{"compound": "cubic TaMn", "space_group": "No. 221", "method": "HISS", "calculated bandgap energy [eV]": 0.00}